Ge on Ga's site at the threading edge (a-type) dislocation in GaN in P6_3mc (Burgers vector 1/3⟨11-20⟩, line along [0001], glide plane (1-100), core structure: 5/7 ring, one defect per 10.4 Å of line) was studied in r²SCAN (remark: not checked against measurements), where its ε(+1/-1) − E_VBM,bulk at the core equals 1.52 eV.